Simulation summary

According to scalar-relativistic r²SCAN, an isolated neutral F–Se atom pair (lowest electronic state found) has an ε_HOMO(R = 0.45 Å) of -5.04 eV, an ε_HOMO(R = 0.5 Å) of -4.47 eV, an ε_HOMO(R = 0.6 Å) of -4.49 eV, an ε_HOMO(R = 0.7 Å) of -4.30 eV, an ε_HOMO(R = 0.8 Å) of -3.84 eV and an ε_HOMO(R = 0.9 Å) of -3.76 eV.
At the DFT-r2SCAN level, a Ga atom (bonded to 4 O; 3.61 Å from the defect) at an O vacancy holding one H (charge +1; as H on metal; the missing O was bonded to 3 Ga; nearest metals Ga at 1.8 Å, Ga at 1.9 Å, Ga at 2.4 Å, Ga at 3.3 Å and Ga at 3.6 Å) in Ga2O3 in the amorphous state (remark: such values missed their lab check; a learned potential made the glass) shows a ⁷¹Ga quadrupolar coupling constant C_Q of -21.7 MHz and a quadrupolar asymmetry parameter η_Q of 0.86.
At the r²SCAN+rVV10 level, initially clean amorphous HfO2 with 7.5 O atoms per nm² each replaced by 2 Cl (1.20 nm² cell) (remark: a rebuilt layer, which a real surface needn't reach; one patch of a glass that a learned potential made; the slab may be too thin) shows a mean net Bader charge before modification, lifted surface Hf atoms bonded to 6 added Cl atoms of 2.67 e and a mean q_Bader(Hf) after modification, lifted surface Hf bonded to 6 added Cl atoms of 2.46 e.
At the RPBE//r²SCAN+rVV10 level, the etch step SF6(g) → 3 F (each on 1 Ru) + SF3 (near the surface, with no covalent bond to it), where the SF3 is held as a cation (SF6 breaking its S-F bond) on adsorbate-free Ru(0001) (1.01 nm² cell) (remark: not checked against measurements) shows an energy of adsorption before the reaction step (negative if bound) of 0.22 eV and a reaction energy with the separated reactants as the zero of energy of -1.92 eV.
At the HSE06 + Boltzmann transport with a constant mean free path level, MoSi2-type Hf2Cu (r2SCAN structure) (remark: the same calculation in r2SCAN missed its lab check) shows an apparent carrier conc. n_Hall at 295 K (from magnitude of avg. R_H) of 2.56 ×10²² cm⁻³ and a Hall mobility per nm of mean free path at 295 K of 1.34 cm²/Vs.
At the B2GP-PLYP-D3(BJ)//ωB97X-D3(BJ) level, the gas-phase dissociative ionization e⁻ + CdBr → Cd + Br⁺ + 2 e⁻ (remark: not checked against measurements) shows a thermodynamic threshold (T = 0 K) of 13.11 eV.
According to DD-PBE0 on HSE06 geometries, the Y(i) defect in Si-I (charge 0, spin 3/2, about Td symmetry, nucleus: Si with 4 Si at 2.33 to 2.35 Å, 4.56 Å from the atom with the most spin, mean of 12 alike) (remark: the ground state is unsure; probably depends on the cell's size; the isotropic part lacks core polarization) has an isotropic part of the ²⁹Si hyperfine tensor of -8.20 MHz and an axial component b of the ²⁹Si hyperfine tensor (A∥ = a + 2b) of 0.04 MHz.
According to optB88-vdW//rev-vdW-DF2, the breakup of surface-bound SiCl2F into surface-bound SiCl2 and F fragments on (021)-oriented, Si-terminated C49 TiSi2 (crystal axes chosen so that a < c < b) (remark: not checked against measurements) has a reaction energy with each species adsorbed separately of 0.04 eV.
According to RPBE//rev-vdW-DF2, the reaction Pt(CH2CHCH2)(CH2CHCH)* → Pt(CH2CHCH2)* + CH2CHCH* on Si-terminated PtSi(011) (axes b < a < c) (remark: the barrier may be far too high, as the path may not begin at the reactant's lowest pose; DFT didn't follow the whole path) has a forward activation barrier from the adsorbed reactant of 0.78 eV.
At the r²SCAN+rVV10 level, the etch step (*O)SiF3 + HF(g) → *OH + SiF4(g) (HF breaking the last Si-O back bond; once the site has reacted with 2 HF) on fluorine-covered α-cristobalite SiO2(101) at 4.9 F atoms/nm² (1.63 nm² cell) shows a highest occupied energy level of the slab relative to vacuum after the reaction step and removal of any gaseous product of -9.11 eV, a vacuum-referenced energy of the slab's lowest unoccupied state after reaction and desorption of any volatile product of -2.33 eV and a change in outward dipole moment per cell after the reaction step and removal of any gaseous product, relative to the surface before the step of -0.04 e Å.
At the ωB97X-D3(BJ) level, gaseous Mg(NEtMe)(OH) (name: (ethylmethylamido)(hydroxo)magnesium) shows a Hirshfeld charge on Mg of 0.67 e, a Hirshfeld charge on the NEtMe ligand of -0.27 e and a sum of Hirshfeld atomic charges over the OH ligand of -0.40 e.
According to DFT-r2SCAN, an In atom (bonded to 6 O at 2.13 to 2.65 Å) in amorphous In-Ga-Zn oxide (In:Ga:Zn = 2:1:1) (defect-free, quenched sample 6) (remark: such values missed their lab check, which had only other elements; a learned potential made the glass) has a QCC C_Q for In-115 of -128 MHz and a quadrupolar asymmetry parameter η_Q of 0.76.
At the r²SCAN+rVV10//rev-vdW-DF2 level, the reaction Rh(C2H4)2(Cp)* → Rh(cyclo[CCHCHCHCH])(C2H4)2* + H* on Rh(111) precovered with 5.1 O per nm² (1.57 nm² cell) (remark: the same calculation in rev-vdW-DF2 missed its lab check on clean surfaces' barriers; any barrier to entering the layer is left out; the slab's lower magnetic state isn't used) shows an apparent activation energy relative to the gas-phase reactant of -1.14 eV.
At the scalar-relativistic LDA level, an isolated neutral Cs–Lu atom pair (lowest electronic state found, relative to the separate atoms) (remark: not checked against measurements) shows an interatomic potential at 0.4 Å of 8357.1 eV, an interatomic potential at 0.45 Å of 5746.5 eV, an interatomic potential at 0.5 Å of 4085.0 eV, an interatomic potential at 0.6 Å of 2218.6 eV, an interatomic potential at 0.7 Å of 1259.6 eV and an interatomic potential at 0.8 Å of 743.4 eV.
According to PBEsol on rescaled r²SCAN geometries, one F atom captured by the Ti monovacancy in titanium silicide (TiSi) (Pnma) (F next to 3 Ti and 3 Si) (remark: not checked against measurements) has an E_b of interstitial F to the vacancy (no ZPE, E_b > 0 for attraction) of 1.44 eV and an E_b(F–vacancy) for interstitial F (positive = bound, incl. r²SCAN ZPE) of 1.46 eV.
According to r²SCAN+rVV10//rev-vdW-DF2, scission of surface-bound CH3C into surface-bound CH3 and a carbon adatom on the Si termination of Mo5Si3(110) (remark: not checked against measurements) has a reaction energy with each species adsorbed separately of 0.83 eV.
At the CCSD(T)//PBE0-D3(BJ) level, the gas-phase reaction Ga(NMe2)(OH)2 → Ga(NMe2)(OH) + OH (remark: not checked against measurements) shows a bond-breaking enthalpy at 298 K of 435.9 kJ mol⁻¹.
At the RPBE level, an isolated Mo adatom on W(110) with 25% Ag in the top layer (remark: not checked against measurements; the added element's arrangement is assumed) shows a minimum activation energy for surface diffusion by hopping of 1.897 eV and an exchange-mechanism migration barrier of the adatom at the surface of 1.374 eV.
According to LAK, magnesium rhodium phosphide (MgRh6P4) (P-6m2) (r2SCAN structure) has a Sharvin conductance per unit area through the (0001) plane of 0.297 ×10¹⁵ S/m², a Sharvin conductance per unit area through the (10-10) plane of 0.294 ×10¹⁵ S/m², a Sharvin conductance per unit area through the (11-20) plane of 0.299 ×10¹⁵ S/m² and a Sharvin conductance per unit area through the (10-11) plane of 0.306 ×10¹⁵ S/m².
At the rev-vdW-DF2 level, C2H4 on the Si-terminated (111) surface of NiSi2 shows a closest C(ads)–Si(surf) contact of 1.95 angstrom, a C–H bond length in the adsorbate of 1.10 angstrom and a C-C bond length of the adsorbed species of 1.57 angstrom.
According to HISS, substitutional F on the O site in amorphous Ga-Zn-O (Ga:Zn = 1:1) (at an O site originally bonded to Ga at 1.84 Å, Ga at 1.89 Å, Zn at 1.91 Å, Fermi level at the conduction band minimum, against ½F2 and ½O2) (remark: a learned potential made the glass; not checked against measurements; one site in one model; includes a lasting rearrangement of the glass) has an energy required to form the defect in charge state +1 of 0.31 eV and an energy required to form the defect in charge state -1 of -0.18 eV.
At the scalar-relativistic r²SCAN level, an isolated neutral S–K atom pair (lowest electronic state found, relative to the separate atoms) (remark: not checked against measurements) shows an interatomic potential at 1.6 Å of 6.863 eV, an interatomic potential at 1.8 Å of 2.178 eV, an interatomic potential at 2 Å of -0.413 eV and an interatomic potential at 2.2 Å of -1.766 eV.
At the optB86b-vdW level, single-layer MoSe2 stacked on polar single-layer Ga2Se3 with the α-In2Se3 structure (2×2 on √3×√3 cells, rotated by 30°, the polar layer strained to fit, the polar layer's dipole towards MoSe2, which lies on its fourfold side) (remark: not checked against measurements) shows an interlayer cohesive energy of 18.25 meV/Å², an interlayer spacing d (between the facing atomic planes) of 3.470 angstrom and an electrostatic potential jump across the slab, top minus bottom vacuum of 1.048 V.
At the PBE0-D3(BJ)//ωB97X-D3(BJ) level, the gas-phase dissociative ionization e⁻ + LaCp → La⁺ + Cp + 2 e⁻ (remark: not checked against measurements; a ground state's spin is unsure; an atom's spin-orbit lowering may be too small) shows a thermodynamic threshold (T = 0 K) of 9.59 eV.
According to DFT-r2SCAN, Zr on Ti's site in tetragonal SrTiO3 (I4/mcm) (charge 0, atom: O with 1 Ti at 1.93 Å, 1 Zr at 2.04 Å and 4 Sr at 2.64 to 2.97 Å, 2.0 Å from the defect) has an O Bader charge q (ground state) of -1.34 e and an O Bader charge variation ΔQ with respect to the perfect lattice of -0.03 e.
According to HSE06 + transition-state theory with r²SCAN prefactors, H interstitial in amorphous InGaZnO4 (cooling rate 270 K/ps) (168-atom sample no. 8) (remark: a learned potential made the glass; the activation energy is too high, to judge by measurements) has a log10 of the effective defect diffusivity in cm²/s at 100 °C, Fermi level at the conduction band minimum, including trapping at charge -1 of -16.3, a log10 of the effective defect diffusivity in cm²/s at 200 °C, Fermi level at the conduction band minimum, including trapping at charge -1 of -13.2, a log10 of the effective defect diffusivity in cm²/s at 300 °C, Fermi level at the conduction band minimum, including trapping at charge -1 of -11.2 and a log10 of the effective defect diffusivity in cm²/s at 400 °C, Fermi level at the conduction band minimum, including trapping at charge -1 of -9.8.
At the ωB97M-V//ωB97X-D3(BJ) level, gaseous Ga(NH2)2 (name: diamidogallium) (remark: not checked against measurements) shows an ionisation energy (vertical) of 7.90 eV, an adiabatic ionization potential of 6.58 eV, an EA_v of 1.01 eV, an adiabatic electron affinity E_ea of 1.47 eV and a vertical detachment energy (VDE) of the anion of 1.81 eV.
According to rev-vdW-DF2, single Y atom on freestanding pristine monolayer 1H-NbS2 (at the transition state for passing through) has a deformation energy of the sheet of 6.42 eV.
According to r²SCAN ΔSCF, an In atom (neighbours O at 2.14, 2.17, 2.17, 2.21, 2.28 and 2.45 Å; nearest metal Zn at 3.16 Å) in amorphous In-Ga-Zn oxide (In:Ga:Zn = 3:1:2) (defect-free, quenched sample 2) (remark: not checked against measurements; a learned potential made the glass) has an In 3d XPS binding energy shift vs. the mean over In atoms in the defect-free film of 0.18 eV.
At the rev-vdW-DF2//r²SCAN+rVV10 level, the reaction [C4H7O]* + Ru(tmm)(CO)3 → [C4H7O]Ru(tmm)(CO)2* + CO (Ru(tmm)(CO)3 = tricarbonyl(trimethylenemethane)ruthenium) at a full inhibitor layer of butanal (bound by butanal → C4H7O* + ½ H2; 5.6 per nm²) on clean TiN(100) surface (1.78 nm² cell) (remark: not checked against measurements; the separated products may be too high) shows a reaction energy including product desorption, relative to the separated reactants of 2.52 eV.
At the r²SCAN on PBEsol geometries level, randomly placed interstitial C atoms in Co (P63/mmc) (3.1 per 100 lattice sites, begun with parallel moments) (remark: this functional tends to overestimate metals' moments) shows a site-averaged absolute magnetic moment of 1.69 μB and a maximum absolute atomic magnetic moment of 1.90 μB.
At the DFT-r2SCAN level, an O atom (bonded to 2 In and 1 Ga; 2.83 Å from the defect) at an O vacancy holding one H (charge -1; as H on metal; the missing O was bonded to 3 In; nearest metals In at 2.1 Å, In at 2.2 Å, In at 2.3 Å, In at 2.6 Å and In at 3.6 Å) in a-In–Ga–Zn–O with cation ratio In:Ga:Zn = 10:1:1 (remark: such values missed their lab check; a learned potential made the glass; it may ionize in a larger cell; metals trap two of the electrons, and in HSE06 such forms are almost never as stable as charge +1) shows a ¹⁷O quadrupole coupling C_Q (eQV_zz/h) of 5.53 MHz and a quadrupolar asymmetry parameter η_Q of 0.47.